Computed values

hexagonal La6NiBi2 (No. 189) was studied in r2SCAN+rVV10, where its La–Ni nearest-neighbor distance equals 2.94 Å and its La–Bi nearest-neighbor distance equals 3.40 Å. Within r2SCAN, cubic Ru2Sb2O7 (No. 227) is found to have a Ru–O nearest-neighbor distance of 1.98 Å and a Sb–O nearest-neighbor distance of 2.18 Å. Within r2SCAN, Y3Mg3PtCuZn (P-6) is found to have a Mg–Cu nearest-neighbor distance of 2.69 Å, a Mg–Zn nearest-neighbor distance of 2.92 Å and an Y–Pt nearest-neighbor distance of 2.94 Å. Within r2SCAN, monoclinic Ce3ThU2N6 (No. 12) is found to have a U–N nearest-neighbor distance of 2.37 Å, a Th–N nearest-neighbor distance of 2.52 Å and a Ce–N nearest-neighbor distance of 2.53 Å. orthorhombic Y7RhS5 (No. 63) was studied in r2SCAN, where its Y–S nearest-neighbor distance equals 2.72 Å and its Y–Rh nearest-neighbor distance equals 2.78 Å. tetragonal Pt4Si (No. 129) was studied in r2SCAN, where its Pt–Si nearest-neighbor distance equals 2.41 Å and its nearest-neighbour spacing d(Pt–Pt) equals 2.79 Å. Within r2SCAN, orthorhombic CeAsS (No. 62) is found to have a nearest-neighbour spacing d(As–As) of 2.56 Å and a Ce–S nearest-neighbor distance of 2.89 Å. tetragonal MoPd9Zn2 (No. 123) was studied in r2SCAN, where its Pd–Zn nearest-neighbor distance equals 2.70 Å, its Mo–Pd nearest-neighbor distance equals 2.72 Å and its nearest-neighbour spacing d(Pd–Pd) equals 2.72 Å. Within r2SCAN, tetragonal Rh6IrAl (No. 123) is found to have a Rh–Al nearest-neighbor distance of 2.68 Å, a Rh–Ir nearest-neighbor distance of 2.68 Å and a nearest-neighbour spacing d(Rh–Rh) of 2.68 Å. trigonal Rb2Sn(PO4)2 (No. 147) was studied in r2SCAN, where its P–O nearest-neighbor distance equals 1.52 Å, its Sn–O nearest-neighbor distance equals 2.04 Å and its Rb–O nearest-neighbor distance equals 2.85 Å. Within r2SCAN+U+rVV10, tetragonal Rb2NiI5 (No. 107) is found to have a Ni–I nearest-neighbor distance of 2.64 Å and a Rb–I nearest-neighbor distance of 3.79 Å. hexagonal NbNiAu (No. 187) was studied in r2SCAN, where its Ni–Au nearest-neighbor distance equals 2.53 Å and its nearest-neighbour spacing d(Nb–Nb) equals 2.71 Å. tetragonal Ta4FeAs (No. 124) was studied in r2SCAN, where its Ta–Fe nearest-neighbor distance equals 2.55 Å and its nearest-neighbour spacing d(As–As) equals 2.58 Å. Within r2SCAN+rVV10, Cs2SiSe2S (C2/m) is found to have a Si–S nearest-neighbor distance of 2.21 Å, a Si–Se nearest-neighbor distance of 2.22 Å and a Cs–Se nearest-neighbor distance of 3.52 Å. Within r2SCAN, RbH3As4O12 (P1) is found to have a H–O nearest-neighbor distance of 0.98 Å, an As–O nearest-neighbor distance of 1.64 Å and a Rb–O nearest-neighbor distance of 2.94 Å. trigonal BaZn2F6 (No. 162) was studied in r2SCAN, where its Zn–F nearest-neighbor distance equals 2.03 Å and its Ba–F nearest-neighbor distance equals 2.62 Å. orthorhombic NbRh3Sn2 (No. 74) was studied in r2SCAN, where its Rh–Sn nearest-neighbor distance equals 2.68 Å and its nearest-neighbour spacing d(Nb–Nb) equals 2.72 Å. tetragonal Ir8Cu (No. 139) was studied in r2SCAN, where its nearest-neighbour spacing d(Ir–Ir) equals 2.66 Å and its Ir–Cu nearest-neighbor distance equals 2.70 Å. cubic Gd2Ge2O7 (No. 227) was studied in r2SCAN, where its Ge–O nearest-neighbor distance equals 1.92 Å and its Gd–O nearest-neighbor distance equals 2.17 Å. orthorhombic GdNiGe (No. 62) was studied in r2SCAN, where its Ni–Ge nearest-neighbor distance equals 2.46 Å and its Gd–Ni nearest-neighbor distance equals 2.91 Å. Within r2SCAN, monoclinic Cu2TeSe3 (No. 9) is found to have a Cu–Se nearest-neighbor distance of 2.39 Å and a Te–Se nearest-neighbor distance of 2.55 Å. Within r2SCAN+U, orthorhombic Mn2InO5 (No. 55) is found to have a Mn–O nearest-neighbor distance of 1.86 Å and an In–O nearest-neighbor distance of 2.14 Å. hexagonal Pd2SbTe2 (No. 194) was studied in r2SCAN+rVV10, where its Pd–Te nearest-neighbor distance equals 2.70 Å and its Pd–Sb nearest-neighbor distance equals 2.75 Å. Within r2SCAN, tetragonal CuZn2Ga (No. 123) is found to have a nearest-neighbour spacing d(Zn–Zn) of 2.48 Å and a Cu–Ga nearest-neighbor distance of 2.58 Å.